Computed values

At the rVV10 level, InAlTeSe2 [Cm, monoclinic] (in the unit cell of InAlTeS2) shows an electron effective mass of 0.11 m_0.
According to PBEsol, wurtzite MgTe [P6_3mc, hexagonal] (under +3.6% shear between [1-100] and [11-20]) has an electron effective mass of 0.17 m_0.
According to LDA, C6Br8O4 [P-1, triclinic] (3 GPa) has an electron effective mass of 1.69 m_0.
According to PBEsol+D3(BJ), Ga6P4SbAs [C222, orthorhombic] has an electron effective mass of 0.09 m_0.
According to EV93, In2Ga2SSe3 [Pm, monoclinic] ((001) in-plane biaxial strain of -2.4%) has an electron effective mass of 0.25 m_0.
At the HSE06+D3(BJ) level, C10H8N2O2Se [P-1] (remark: doubtful) shows an electron effective mass of 3.20 m_0.
According to mBJ, V2CoIrSi2 [P-4m2] (on the lattice of Nb2CoIrSi2) (remark: doubtful) has an electron effective mass of 0.46 m_0.
According to TM, Bi2Pb2O7 (bismuth lead oxide) [Fd-3m, cubic] has an electron effective mass of 1.99 m_0.
At the LDA level, NaPbCoH6 (sodium lead cobalt hydride) [Cm, monoclinic] (remark: doubtful) shows an electron effective mass of 0.72 m_0.
At the MGGAC level, Cd3Zn3S4Se2 [C2/m, monoclinic] shows an electron effective mass of 0.51 m_0.
According to r²SCAN, Co4P6N12O [I-43m] (remark: not the ground state) has an electron effective mass of 1.97 m_0.
According to HLE16, Mg3Zn4Se7 (magnesium zinc selenide) [R3m, rhombohedral] has an electron effective mass of 0.25 m_0.